a fit to the RPA's screening (on r2SCAN's bands) predicts that ordered Hg0.75Zn0.25Au2O4 (C2) has a screening wave vector of 1.41 Å⁻¹.
a fit to the RPA's screening (on r2SCAN's bands) predicts that Al2 La8 Lu1 O24 Sc5 (P-1) has a screening wave vector of 1.43 Å⁻¹.
a fit to the RPA's screening (on r2SCAN's bands) gives As2 Se2 Te1 (R-3m) a screening wave vector of 1.22 Å⁻¹.
a fit to the RPA's screening (on r2SCAN's bands) predicts that AgBe2AlTe4 (I-4) has a screening wave vector of 1.19 Å⁻¹.
a fit to the RPA's screening (on r2SCAN's bands) gives ordered InSe0.25S0.75 (Pm) a screening wave vector of 1.22 Å⁻¹.
a fit to the RPA's screening (on r2SCAN's bands) gives Ba1 O6 Sn1 W1 Zn1 (R3m) a screening wave vector of 1.40 Å⁻¹.
a fit to the RPA's screening (on r2SCAN's bands) predicts that Ba2 Cs1 F1 O4 Si1 (I4/mcm) has a screening wave vector of 1.37 Å⁻¹.
a fit to the RPA's screening (on r2SCAN's bands) gives Al1 Mg1 O4 Rh1 (Imma) a screening wave vector of 1.44 Å⁻¹.
a fit to the RPA's screening (on r2SCAN's bands) gives AgMg2AlS4 (I-42m) a screening wave vector of 1.23 Å⁻¹.
a fit to the RPA's screening (on r2SCAN's bands) predicts that N4 Si2 W1 (P63/mmc) has a screening wave vector of 1.44 Å⁻¹.
a fit to the RPA's screening (on r2SCAN's bands) predicts that Ag1 Al3 O12 Si3 Tl2 (P3) has a screening wave vector of 1.30 Å⁻¹.
a fit to the RPA's screening (on r2SCAN's bands) predicts that Ba1 Ni1 P2 (Pmma) has a screening wave vector of 1.22 Å⁻¹.